Simulation summary

r²SCAN ΔSCF predicts that a hydroxyl's O at interstitial H (charge -1; with two electrons trapped on metals) in a-InGaZnO (In:Ga:Zn = 3:1:2) (remark: a learned potential made the glass; without the cell's charged background, about 0.2 eV higher per unit of positive charge; most sites may ionize in a larger cell; some sites aren't minima in HSE06; some sites include a lasting rearrangement of the glass; most sites are probably less stable than at charge +1) has an O 1s XPS binding-energy shift from the element's mean in the defect-free film (28-site average) of 1.29 eV, a shift in O 1s core-electron binding energy (ΔCEBE) from the O average of the film without defects, minimum of 28 sites of 0.42 eV, an O 1s core-level binding energy shift relative to the O average in the defect-free film (maximum over 28 sites) of 2.40 eV, an average O 1s BE shift for the 8 sites with 2 In and 1 Zn nearest neighbors (vs. the O mean in the defect-free film) of 1.38 eV, an average O 1s BE shift for the 5 sites with 1 In and 1 Ga nearest neighbors (vs. the O mean in the defect-free film) of 1.45 eV and an O 1s BE shift vs. the defect-free film's O mean (average of the 3 sites with 1 In, 1 Ga, and 1 Zn nearest neighbors) of 1.92 eV.
HSE06 (partly with r²SCAN force constants) + T-matrix and Boltzmann transport gives P on Zn's site in ZnTe (F-43m) (charge +1, no free-carrier scattering, 1e20 defects/cm³) (remark: the same calculation in r2SCAN missed its lab check on dopants that give free carriers; the defect's scattering is probably a little low; from a small supercell, whose images affect the defect strongly) an average inverse phonon lifetime due to defects at 0.5 THz of 3.3 ns⁻¹, an average inverse phonon lifetime due to defects at 1 THz of 220 ns⁻¹, an average inverse phonon lifetime due to defects at 1.5 THz of 65 ns⁻¹ and an average inverse phonon lifetime due to defects at 2 THz of 46 ns⁻¹.
GGA-PBEsol predicts that the band of the O-H stretch of weakly hydrogen-bonded OH bonded to Ga and In (one mode per cell) at the reacting site after the step O-H* + Si2Cl6 → O-Si(SiCl3)Cl2* + HCl (SiCl3 = trichlorosilyl) on amorphous InGaZnO$_{4}$ surface model (OH coverage = 6.9 nm⁻²) (1.2 nm² cell) (remark: not checked against measurements; one small patch, and a learned potential made the glass; the product may have lower forms) has a surface-normal component of the infrared intensity per cell of 42 km/mol.
r²SCAN ΔSCF on r²SCAN+rVV10 geometries gives an O atom (in CHO2; bonded to C; accepting an H bond from N) of the adsorbed product of the step NH2* + HCOOH → O2CH* + NH3 on β-Si3N4(10-10) with 4.5 NH2 and 4.5 NH per nm² (coverage 0.76 per nm²) (remark: not checked against measurements; the product may have lower forms; less sure, as electrons probably drifted into a level that the hole pulls down) an O 1s binding energy minus that of O bonded to C in gaseous HCOOH of -2.28 eV and a final-state contribution to the O 1s core-level shift relative to O bonded to C in gas-phase HCOOH of -1.73 eV.
HSE06 (partly with r²SCAN force constants) + T-matrix and Boltzmann transport gives substitutional arsenic on the oxygen site in m-HfO$_{2}$ (threefold O site, charge +5, As relaxed off the site, like an interstitial beside a vacancy, no free-carrier scattering, averaged over directions) (remark: the same calculation in r2SCAN missed its lab check on dopants that give free carriers; the defect's scattering is probably a little low; the host's anharmonic force constants fit less well than usual) a lattice thermal conductivity κ$_{L}$ (300 K, 1e17 defects/cm³) of 13.0 W/(m K), a phonon heat conductivity for 1 × 10¹⁸ defects per cubic centimetre at 300 K of 13.0 W/(m K), a lattice heat conductivity for 1 × 10¹⁹ defects per cubic centimeter at 300 K of 12.1 W/(m K), a k$_{ph}$ (300 K, defect conc. 1e20 cm⁻³) of 8.50 W/(m K) and a lattice thermal conductivity at 300 K for a defect concentration of 1 × 10²¹ cm⁻³ of 3.88 W/(m K).
r²SCAN predicts that diffusion of Sb along the Ru(0001)–TiN(111) coincidence boundary, TiN being Ti-terminated (matched at 16:13 surface cells, rotated by 13.9°, TiN strained by 0.3% and 0.3%) (remark: this method missed its lab check; an idealized interface) has a migration energy of the Sb–vacancy pair on Ru sites along [2$\bar{1}$$\bar{1}$0] of 2.44 eV and a migration energy of the Sb–vacancy pair on Ru sites along [01$\bar{1}$0] of 2.44 eV.
rev-vdW-DF2 with spin-orbit coupling predicts that a HfSSe (Se-Hf-S from the bottom) on ZrS$_{2}$ bilayer with the ZrS$_{2}$ layer on AbC and the HfSSe layer on BcA sites (sites lettered from the bottom, anions in capitals, strained to a common lattice) (remark: not checked against measurements) has a valence band maximum at the Γ point with respect to the top-surface vacuum level of -5.744 eV, a layer 1 contribution to the VBM (layers counted from the bottom) of 0.00 %, a layer 2 contribution to the VBM (layers counted from the bottom) of 100 %, an E$_{CBM}$ at M w.r.t. the vacuum above the top surface of -5.455 eV, a proportion of the conduction-band-edge state localised in layer 1 from the bottom of 88 % and a proportion of the conduction-band-edge state localised in layer 2 from the bottom of 12 %.
HSE06 on r²SCAN geometries gives an In atom (bonded to 6 O; 2.89 Å from the defect) at interstitial H (charge -1; as a hydroxyl; nearest metals In at 2.4 Å, In at 2.5 Å, In at 2.5 Å, In at 2.9 Å and Ga at 3.2 Å) in In-Ga-O in the amorphous phase (In:Ga at. ratio 2:1) (remark: such values missed their lab check, which had only other elements; a learned potential made the glass; it may ionize in a larger cell; metals trap two of the electrons, and in HSE06 such forms are almost never as stable as charge +1; includes a lasting rearrangement of the glass) a C_Q (e²qQ/h) of ¹¹⁵In of -326 MHz.